Q: What does optB88-vdW//rev-vdW-DF2 give for the reaction MoCl4* → MoCl3* + Cl* on Mo(110) precovered with 8.0 Cl per nm² (1.12 nm² cell) (remark: the same calculation in rev-vdW-DF2 missed its lab check on clean surfaces' barriers; the barrier may be far too high, as the path may not begin at the reactant's lowest pose)?
A: The transition-state destabilization relative to the clean surface, both energies referenced to the gas (positive = less stable) is 5.46 eV.

Q: What does optB88-vdW//rev-vdW-DF2 give for Co(CO)(NO)_ads → Co(NO)_ads + CO_ads on the Co/Si-terminated (100) face of CoSi (areal density of preadsorbed Si = 15.4 nm⁻²) (1.17 nm² cell) (remark: the same calculation in rev-vdW-DF2 missed its lab check on clean surfaces' barriers; the clean surface was searched harder than the layer)?
A: The transition-state destabilization relative to the clean surface, both energies referenced to the gas (positive = less stable) is 0.96 eV.

Q: What does rev-vdW-DF2 give for the reaction Ru(Me-amd)2(CO)2* → Ru(CH3NC(CH3)NCH2)(Me-amd)(CO)2* + H* on Ru(0001) precovered with 10.1 H per nm² (1.59 nm² cell, Me-amd: N,N'-dimethylacetamidinate) (remark: this method missed its lab check on clean surfaces' barriers; the search may have missed a lower arrangement of the layer; it binds differently on the clean surface)?
A: The transition-state destabilization relative to the clean surface, both energies referenced to the gas (positive = less stable) is 0.84 eV.

Q: What does RPBE//rev-vdW-DF2 give for the splitting of adsorbed O2 into 2 oxygen adatoms on the (111) surface of rhodium precovered with 1.9 ethylcyclopentadienyl ligands per square nanometer (1.57 nm² cell) (remark: the clean surface's value is doubtful; the clean surface's cell may differ in width)?
A: The transition-state destabilization relative to the clean surface, both energies referenced to the gas (positive = less stable) is -0.13 eV.

Q: What does RPBE//rev-vdW-DF2 give for the reaction Cu(acac)2* → Cu(CH3C(O)CHC(CH2)O)(acac)* + H* on Al-terminated θ-CuAl2(001) precovered with 3.8 CH3 per nm² (1.83 nm² cell, acac: acetylacetonate) (remark: the surface itself rearranges; the search may have missed a lower arrangement of the layer; the clean surface's value is doubtful)?
A: The transition-state destabilization relative to the clean surface, both energies referenced to the gas (positive = less stable) is 1.34 eV.

Task: estimate the RPBE//rev-vdW-DF2 result for the reaction SiH4* → SiH3* + H* on Ni/Si-terminated NiSi(111) precovered with 1.9 acac per nm² (1.54 nm² cell, acac: acetylacetonate) (remark: the clean surface's cell may differ in width; the clean surface's value is doubtful).
Answer: transition-state destabilization relative to the clean surface, both energies referenced to the gas (positive = less stable) 0.19 eV

Task: estimate the rev-vdW-DF2 result for the reaction OH* → H* + O* on Si-terminated tetragonal MoSi2(112) precovered with 12.1 O per nm² (1.24 nm² cell) (remark: this method missed its lab check on clean surfaces' barriers; the layer has a lower arrangement that the search missed; the barrier may be too high, as the path starts above the reactants' lowest state; the surface itself rearranges; may include a further rebuilding of the surface).
Answer: transition-state destabilization relative to the clean surface, both energies referenced to the gas (positive = less stable) 0.05 eV

Task: estimate the rev-vdW-DF2 result for the reaction Ni(iPr-amd)2* → Ni(CH3CH(CH3)NC(CH3)NC(CH3)CH3)(iPr-amd)* + H* on Al/Ni-terminated NiAl(110) precovered with 12.2 Al per nm² (1.64 nm² cell, iPr-amd: N,N'-diisopropylacetamidinate) (remark: this method missed its lab check on clean surfaces' barriers; the surface itself rearranges; the clean surface was searched harder than the layer).
Answer: transition-state destabilization relative to the clean surface, both energies referenced to the gas (positive = less stable) -1.44 eV

Task: estimate the RPBE//rev-vdW-DF2 result for the reaction Ir(acac)3* → Ir(CH3C(O)CC(CH3)O)(acac)2* + H* on Ir(111) precovered with 23.6 B per nm² (1.61 nm² cell, acac: acetylacetonate) (remark: the search may have missed a lower arrangement of the layer; the clean surface's cell may differ in width).
Answer: transition-state destabilization relative to the clean surface, both energies referenced to the gas (positive = less stable) -0.84 eV